DFT results

- (111) cubic Ti6Ga2O surface (space group Fm-3m), 9.3 Å film: SG4 (remark: doubtful: it includes the strain energy of another functional's geometry) γ_surf 2.45 J/m2
- (010) monoclinic Cd3HgS3Se surface (space group Cm), 6.3 Å film: r2SCAN+D4 (remark: doubtful: it includes the strain energy of another functional's geometry) γ_surf 0.45 J/m2
- (100) tetragonal CaZn2Sn2 surface (space group I4/mmm), 6.7 Å film: WC (remark: doubtful: it includes the strain energy of another functional's geometry) γ_surf 0.77 J/m2
- (101) tetragonal Ru4AuAl5 surface (space group P4/mmm), 8.9 Å film: r2SCAN+rVV10 (remark: doubtful: it includes the strain energy of another functional's geometry) γ_surf 2.76 J/m2
- (001) orthorhombic FeAl5 surface (space group Pmma), 6.9 Å film: MACE-MPA-0 (machine-learned potential) γ_surf 1.10 J/m2
- Au5In2Sb2 (space group P-3m1), (11-20) surface, 4.1 Å film: HSE06 hybrid DFT (remark: doubtful: it includes the strain energy of another functional's geometry) γ_surf 0.44 J/m2
- (100) tetragonal HfGeS surface (space group P4/nmm), 9.0 Å film: r2SCAN meta-GGA (remark: doubtful: it includes the strain energy of another functional's geometry) γ_surf 1.32 J/m2
- V5Co (space group Cmmm), (010) surface, 18.3 Å film: PET-OMat-S (machine-learned potential) γ_surf 2.92 J/m2
- (010) monoclinic NbMo5 surface (space group C2/m), 6.7 Å film: HSE03 (remark: doubtful: it includes the strain energy of another functional's geometry) γ_surf 3.21 J/m2
- (001) tetragonal K4InBr5 surface (space group I4/m), 13.1 Å film: DFT (PBEsol) γ_surf 0.11 J/m2
- (001) orthorhombic K2Ag2GeS4 surface (space group Fddd), 5.2 Å film: DFT (PBEsol) γ_surf 0.22 J/m2
- LaPd2SbP (space group P4/nmm), (100) surface, 6.7 Å film: r2SCAN meta-GGA γ_surf 0.97 J/m2
- (100) tetragonal Na2AgCl3 surface (space group I4/mmm), 7.8 Å film: PET-MAD-S 1.6 (machine-learned potential) γ_surf 0.37 J/m2
- (10-10) trigonal LiZrSe2 surface (space group P-3m1), 9.6 Å film: PET-OMAD-S (machine-learned potential) γ_surf 0.61 J/m2
- (110) tetragonal Hf4ZrC5 surface (space group I4/m), 20.7 Å film: r2SCAN meta-GGA γ_surf 2.82 J/m2
- (010) orthorhombic La2RuFeSi4 surface (space group Amm2), 8.4 Å film: r2SCAN meta-GGA (remark: doubtful) γ_surf 1.52 J/m2
- (010) monoclinic SbGaS2Te surface (space group Cc), 9.3 Å film: N12 (remark: doubtful: it includes the strain energy of another functional's geometry) γ_surf -0.01 J/m2
- (11-20) hexagonal PdSn surface (space group P6_3/mmc), 4.1 Å film: r2SCAN meta-GGA γ_surf 0.95 J/m2
- (100) tetragonal UIr2Ge2 surface (space group P4/nmm), 6.2 Å film: DFT (PBEsol) (remark: not the ground state) γ_surf 1.72 J/m2
- Fe2Pt2PdNi2 (space group C2/m), (001) surface, 11.7 Å film: rMS-RPBEl (remark: doubtful: it includes the strain energy of another functional's geometry) γ_surf 2.13 J/m2
- (100) orthorhombic Ga5NP4 surface (space group Imm2), 7.4 Å film: PET-OMAD-S (machine-learned potential) γ_surf 0.80 J/m2
- Y8FeGa2 (space group C2/m), (100) surface, 8.5 Å film: HSE03 (remark: doubtful: it includes the strain energy of another functional's geometry) γ_surf 1.15 J/m2
- SnTe2 (space group P-3m1), (0001) surface, 11.3 Å film: HSE06 hybrid DFT (remark: doubtful: it includes the strain energy of another functional's geometry) γ_surf 0.00 J/m2
- (100) orthorhombic HfTiNi2Si2 surface (space group Pmn2_1), 7.4 Å film: SevenNet-0 (machine-learned potential) γ_surf 1.89 J/m2
- (100) monoclinic Mn4GaAl5 surface (space group C2/m), 17.7 Å film: optPBE-vdW (remark: doubtful: it includes the strain energy of another functional's geometry) γ_surf 1.93 J/m2
- (11-20) hexagonal Ba2Au2SnAs surface (space group P-6m2), 6.9 Å film: DFT (PBEsol) γ_surf 0.74 J/m2
- (110) tetragonal Mn4Co3Ni surface (space group P4/mmm), 6.0 Å film: MEAM (force field) γ_surf 1.65 J/m2
- (010) monoclinic Cs2In2As2O surface (space group C2/m), 8.7 Å film: HSE06 hybrid DFT γ_surf 0.43 J/m2
- (100) orthorhombic Rh2O3 surface (space group Pbcn), 3.6 Å film: r2SCAN meta-GGA γ_surf 1.49 J/m2
- (100) tetragonal Ni7Ge2Si surface (space group I4/mmm), 7.2 Å film: N12 (remark: doubtful: it includes the strain energy of another functional's geometry) γ_surf 1.47 J/m2
- (010) monoclinic K2AgAuS2 surface (space group C2/m), 6.3 Å film: r2SCAN meta-GGA γ_surf 0.21 J/m2
- (111) cubic Ti6Al2C surface (space group Fm-3m), 14.1 Å film: DFT (PBEsol) γ_surf 2.06 J/m2